First-principles data

We ran GGA-PBEsol on Y2SnN (R-3m) and found that its near-Fermi-level density of states (DOS, window half-width ≈ 0.2 eV) is 0.276 states/eV per atom and its avg. Fermi velocity v_F is 6.228 10⁵ m/s.
We ran HISS on the WNi2(110) surface (Immm) (8.5 Å thick layer) and found that its near-Fermi-level density of states (DOS, window half-width ≈ 0.2 eV) is 0.395 states/eV per atom.
We ran vdW-DF-cx on a slab model of the (001) surface of Ni4Al (≈7 Å thick, Al → In substitution at the outermost Al sites) and found that its near-Fermi-level density of states (DOS, window half-width ≈ 0.2 eV) is 1.368 states/eV per atom, its spin polarization near the Fermi level is -41.41 % and its maximum spin magnetic moment on a single atom is 0.301 μ_B.
When YNi2Al2 (I4/mmm) is calculated with HSE, the near-Fermi-level density of states (DOS, window half-width ≈ 0.2 eV) is 0.664 states/eV per atom.
We ran v2-sregTM on a slab model of the (101) surface of CaCu4Zn4 (ca. 11 Å thick, in the ordered crystal's own setting) and found that its near-Fermi-level density of states (DOS, window half-width ≈ 0.2 eV) is 0.427 states/eV per atom.
When the CaMg2Cu2(110) surface (Cmc2_1) (8.1 Å thick layer) is calculated with HLE17, the near-Fermi-level density of states (DOS, window half-width ≈ 0.2 eV) is 0.538 states/eV per atom.
When Ba2IrO3 (Immm) is calculated with BEEF-vdW, the near-Fermi-level density of states (DOS, window half-width ≈ 0.2 eV) is 0.285 states/eV per atom.
We ran r²SCAN on the PdNiF2(11-20) surface (R-3m) (8.6 Å thick layer) and found that its near-Fermi-level density of states (DOS, window half-width ≈ 0.2 eV) is 0.607 states/eV per atom, its spin polarization near the Fermi level is -86.15 % and its maximum spin magnetic moment on a single atom is 1.636 μ_B.
When the (001) surface of In4GeS3 (Pmmn) (8.5 Å film) is calculated with GGA-PBEsol, the near-Fermi-level density of states (DOS, window half-width ≈ 0.2 eV) is 0.171 states/eV per atom.
We ran GGA-PBEsol on a slab model of the (0001) surface of Au3Sb2 (≈8 Å thick, Au → Cu substitution at the outermost Au sites) (remark: doubtful) and found that its near-Fermi-level density of states (DOS, window half-width ≈ 0.2 eV) is 0.447 states/eV per atom.
We ran r²SCAN on the Ni3Ge4(001) surface (C2/m) (9.3 Å thick layer) and found that its near-Fermi-level density of states (DOS, window half-width ≈ 0.2 eV) is 0.507 states/eV per atom.
We ran LDA on the Mg5Sc3(100) surface (I4/mmm) (12.6 Å thick layer) and found that its near-Fermi-level density of states (DOS, window half-width ≈ 0.2 eV) is 1.163 states/eV per atom.
We ran r²SCAN on the (001) surface of WRh2 (I41/amd) (5.7 Å film) and found that its near-Fermi-level density of states (DOS, window half-width ≈ 0.2 eV) is 0.961 states/eV per atom.
When the PtAgCu2(100) surface (I4/mmm) (6.0 Å thick layer) is calculated with HSE03 (remark: doubtful), the near-Fermi-level density of states (DOS, window half-width ≈ 0.2 eV) is 0.209 states/eV per atom.
When a (100) film of BaNi2Si (about 10 Å thick, with La for the outermost Ba) is calculated with HISS+SOC, the near-Fermi-level density of states (DOS, window half-width ≈ 0.2 eV) is 0.492 states/eV per atom.
When the Hf2Ni4ZnGa(10-10) surface (P-3m1) (10.5 Å thick layer) is calculated with vdW-DF3-opt2, the near-Fermi-level density of states (DOS, window half-width ≈ 0.2 eV) is 0.580 states/eV per atom.
We ran HSE on the (110) surface of MnFePtNi3 (P4mm) (3.7 Å film) and found that its near-Fermi-level density of states (DOS, window half-width ≈ 0.2 eV) is 0.212 states/eV per atom, its spin polarization near the Fermi level is -6.03 % and its maximum spin magnetic moment on a single atom is 4.211 μ_B.
When the (110) surface of InSn3Se4 (P4/mmm) (8.9 Å film) is calculated with HSE, the near-Fermi-level density of states (DOS, window half-width ≈ 0.2 eV) is 0.162 states/eV per atom.
When the (11-20) surface of ThCd2 (P6/mmm) (10.0 Å film) is calculated with GGA-PBEsol (remark: doubtful), the near-Fermi-level density of states (DOS, window half-width ≈ 0.2 eV) is 0.834 states/eV per atom.
We ran HISS on the Fe2CoAl(110) surface (F-43m) (4.0 Å thick layer) (remark: doubtful: the cells may be in different spin or electronic states, so their differences needn't come from the stated change) and found that its near-Fermi-level density of states (DOS, window half-width ≈ 0.2 eV) is 0.292 states/eV per atom, its spin polarization near the Fermi level is 19.13 % and its maximum spin magnetic moment on a single atom is 3.158 μ_B.
When a slab model of the (11-20) surface of BaCu2Al (film thickness ~13 Å, plane indexed on the ordered lattice, La replacing the outermost Ba atoms) is calculated with HSE, the near-Fermi-level density of states (DOS, window half-width ≈ 0.2 eV) is 0.568 states/eV per atom.
We ran LDA on a two-dimensional structure of Zr3TaSe8 (R-3m) (1 monolayer) and found that its near-Fermi-level density of states (DOS, window half-width ≈ 0.2 eV) is 0.361 states/eV per atom.
When the (100) surface of YbNi2B2C (I4/mmm) (3.5 Å film) is calculated with r²SCAN (remark: doubtful), the near-Fermi-level density of states (DOS, window half-width ≈ 0.2 eV) is 0.875 states/eV per atom.
When the (10-11) surface of hcp Ag (P63/mmc) (10.9 Å film) is calculated with BEEF-vdW, the near-Fermi-level density of states (DOS, window half-width ≈ 0.2 eV) is 0.297 states/eV per atom.
We ran r²SCAN on the Ba2CuZn(10-10) surface (P6_3/mmc) (3.9 Å thick layer) (remark: doubtful: the k-mesh, or the interpolation on it, may be too coarse) and found that its near-Fermi-level density of states (DOS, window half-width ≈ 0.2 eV) is 1.164 states/eV per atom.
We ran HSE on a slab model of the (0001) surface of vanadium (≈11 Å thick, V → Nb substitution at the outermost V sites) and found that its near-Fermi-level density of states (DOS, window half-width ≈ 0.2 eV) is 1.109 states/eV per atom.
We ran vdW-DF-C09 on the (10-10) surface of Mg5Y (R32) (6.4 Å film) and found that its near-Fermi-level density of states (DOS, window half-width ≈ 0.2 eV) is 0.816 states/eV per atom.
When the (10-10) surface of Ta3V3Rh2 (R32) (8.0 Å film) is calculated with optB88-vdW, the near-Fermi-level density of states (DOS, window half-width ≈ 0.2 eV) is 1.244 states/eV per atom.
When Fe3Pt2 (I4/mmm) is calculated with r²SCAN, the near-Fermi-level density of states (DOS, window half-width ≈ 0.2 eV) is 0.663 states/eV per atom, the spin polarization near the Fermi level is -63.87 % and the maximum spin magnetic moment on a single atom is 3.289 μ_B.
When the (110) surface of CaInAs (P4/nmm) (11.7 Å film) is calculated with HSE, the near-Fermi-level density of states (DOS, window half-width ≈ 0.2 eV) is 0.201 states/eV per atom.
We ran r2SCAN+D3(BJ) on a sheet of V2CS2 (P-3m1) (3 layers) and found that its near-Fermi-level density of states (DOS, window half-width ≈ 0.2 eV) is 0.328 states/eV per atom.
When Mg7InSn2 (I4/mmm) is calculated with LDA, the near-Fermi-level density of states (DOS, window half-width ≈ 0.2 eV) is 0.252 states/eV per atom.